DFT results

crystal	space group	system	method	remark	result	measured
SrZn2O3	Immm	at 300 K	r2SCAN	-	lattice heat conductivity 4.5 W m⁻¹ K⁻¹; κ_L (isotopically pure) 4.6 W m⁻¹ K⁻¹; κ_L at 100 nm grain size 3.4 W m⁻¹ K⁻¹; lattice contribution to the thermal diffusivity 1.6 mm²/s; C_V 2.87 MJ/(m³ K); heat-capacity-weighted anharmonic linewidth-to-frequency ratio in percent 5.0	-
InSn2Se4	I-42d	at 300 K	r²SCAN+rVV10	metallic, and in good metals electrons carry most of the heat; the lattice part leaves out scattering by electrons, so may be too high	κ_L along a 0.68 W m⁻¹ K⁻¹; κ_L,b 0.68 W m⁻¹ K⁻¹; lattice part of the thermal conductivity along c 0.63 W m⁻¹ K⁻¹	-
Ca2 O6 Sn1 Zr1	R3	T = 600 K	r2SCAN	-	lattice heat conductivity 4.0 W m⁻¹ K⁻¹; κ_L (isotopically pure) 4.0 W m⁻¹ K⁻¹; κ_L at 100 nm grain size 3.1 W m⁻¹ K⁻¹; lattice contribution to the thermal diffusivity 1.3 mm²/s; C_V 3.00 MJ/(m³ K); heat-capacity-weighted anharmonic linewidth-to-frequency ratio in percent 4.8	-
Y3In3TiS8	R-3m	at 300 K	r²SCAN+rVV10	-	lattice heat conductivity 0.75 W m⁻¹ K⁻¹; κ_L (isotopically pure) 0.75 W m⁻¹ K⁻¹; κ_L at 100 nm grain size 0.73 W m⁻¹ K⁻¹; lattice contribution to the thermal diffusivity 0.48 mm²/s; C_V 1.54 MJ/(m³ K); heat-capacity-weighted anharmonic linewidth-to-frequency ratio in percent 7.7	-
Mn1 Nd2 Ni1 O6	P2_1/c	T = 600 K	r²SCAN+U	-	lattice heat conductivity 3.1 W m⁻¹ K⁻¹; κ_L (isotopically pure) 3.1 W m⁻¹ K⁻¹; κ_L at 100 nm grain size 2.4 W m⁻¹ K⁻¹; lattice contribution to the thermal diffusivity 0.92 mm²/s; C_V 3.39 MJ/(m³ K); heat-capacity-weighted anharmonic linewidth-to-frequency ratio in percent 4.4	-
Mg1 N4 W1 Zn2	I-42m	T = 300 K	r2SCAN	-	κ_L along a 37 W m⁻¹ K⁻¹; κ_L,b 37 W m⁻¹ K⁻¹; lattice part of the thermal conductivity along c 41 W m⁻¹ K⁻¹	-
LiCaUF8	I-4	at 300 K	r²SCAN+U	-	lattice heat conductivity 1.9 W m⁻¹ K⁻¹; κ_L (isotopically pure) 1.9 W m⁻¹ K⁻¹; κ_L at 100 nm grain size 1.5 W m⁻¹ K⁻¹; lattice contribution to the thermal diffusivity 0.71 mm²/s; C_V 2.60 MJ/(m³ K); heat-capacity-weighted anharmonic linewidth-to-frequency ratio in percent 6.6	-
1T-ZrS2	P-3m1	T = 300 K	r²SCAN+rVV10	-	lattice heat conductivity 12 W m⁻¹ K⁻¹; κ_L (isotopically pure) 13 W m⁻¹ K⁻¹; κ_L at 100 nm grain size 6.3 W m⁻¹ K⁻¹; lattice contribution to the thermal diffusivity 7.6 mm²/s; C_V 1.63 MJ/(m³ K); heat-capacity-weighted anharmonic linewidth-to-frequency ratio in percent 3.8	thermal conductivity = 2.22 W/(m K)